DFT results

CuMo<sub>2</sub>Ru (P4mm) by rev-vdW-DF2 → electronic density of states near the Fermi level (within about 0.4 eV) 0.963 states/eV per atom
Au<sub>3</sub>Mg<sub>2</sub>SnSr<sub>3</sub> (Amm2) by GGA-PBEsol → G<sub>H</sub> 21.98 GPa, polycrystalline Young's modulus (Hill) 57.37 GPa, Poisson's ratio (Voigt–Reuss–Hill average) 0.305, v<sub>L</sub> (polycrystal) 3.259 km s⁻¹, transverse wave speed c<sub>T</sub> in a polycrystalline solid 1.725 km s⁻¹, θ<sub>D</sub> from the mean sound velocity 195.0 K
Sn3S4Se2, neutral Sn vacancy in a sheet, 36-atom cell by HSE12 (remark: doubtful) → E<sub>vac</sub> − E<sub>VBM</sub> 6.64 eV
Pb<sub>5</sub>STe<sub>4</sub> (C2/m) by r²SCAN → unit-cell edge length a 15.04 angstrom, b 4.543 angstrom, unit-cell edge length c 11.11 angstrom
NiPt<sub>4</sub> (I4/m), (110)-oriented surface, 12.9 Å film by HSE (remark: doubtful) → vacuum work function 5.14 eV
Cu4Zn3 (R-3), Al substituting for Zn, 1 in 12 by r²SCAN → electronic density of states near the Fermi level (within about 0.4 eV) 0.255 states/eV per atom
Sc<sub>3</sub>Te<sub>4</sub> (Pbam), I-on-Te substitution (ITe) (4-fold site), 1 in 16 by HSE12 → electronic density of states near the Fermi level (within about 0.4 eV) 0.254 states/eV per atom
As<sub>2</sub>S<sub>3</sub>Sb<sub>4</sub>Te (Cm) by rev-vdW-DF2 → enthalpy of formation -0.20 eV/atom
MnNi3Ga2 (P-3m1), (10-10) surface, 3.5 Å film by PBEsol+SOC → total magnetic moment per atom 0.73 μ_B/atom
Ga<sub>2</sub>In<sub>2</sub>STe<sub>5</sub> (Cm) by HSE06+D3(BJ) → median optical transition energy 4.271 eV
WC-type BRu by optB86b-vdW → electronic density of states near the Fermi level (within about 0.4 eV) 0.307 states/eV per atom
Ge<sub>2</sub>Pt<sub>4</sub>Sr<sub>3</sub> (C2/m), (001)-oriented surface, 8.5 Å film by r²SCAN → average nearest-neighbor distance 2.646 angstrom, z<sub>max</sub> − z<sub>min</sub> of the slab's atomic positions 6.084 angstrom, minimum interatomic distance 2.387 angstrom
Co<sub>2</sub>Fe<sub>3</sub> (P4/mmm), (110)-oriented surface, 7.9 Å film by HSE → vacuum work function 4.80 eV
6R-Se<sub>2</sub>Ta, Bi-on-Se substitution (BiSe) (site 1 of 4), 1 in 16 by r²SCAN (remark: doubtful: it includes the strain energy of another functional's geometry) → substitution energy 1.91 eV
CoPtSe<sub>4</sub> (P2/m), free-standing 2D crystal, 3 layers by rVV10 → calculated energy band gap 0.00 eV
FeNiPt<sub>2</sub>, thin (100)-oriented layer, about 9 Å thick, with Mn for the outermost Fe by r²SCAN → total magnetic moment per atom 1.30 μ_B/atom